First-principles data

1. CdBiS2Cl(0 0 1) slab (Pnma), 12.5 Å film: PBEsol average nearest-neighbor distance 2.555 Å, slab thickness between the outermost nuclei 10.98 Å, minimum nearest-neighbour distance 2.450 Å
2. TiMoGeSi3 (C2), (100) surface, 6.2 Å film: PBEsol average nearest-neighbor distance 2.526 Å, slab thickness between the outermost nuclei 4.421 Å, minimum nearest-neighbour distance 2.442 Å
3. tetragonal rutile vanadium dioxide(0 0 1) slab, 7.0 Å film: r2SCAN (remark: doubtful) average nearest-neighbor distance 1.834 Å, slab thickness between the outermost nuclei 5.639 Å, minimum nearest-neighbour distance 1.790 Å
4. B4N3P (Cm), (010) surface, 4.1 Å film: r2SCAN average nearest-neighbor distance 1.559 Å, slab thickness between the outermost nuclei 3.648 Å, minimum nearest-neighbour distance 1.450 Å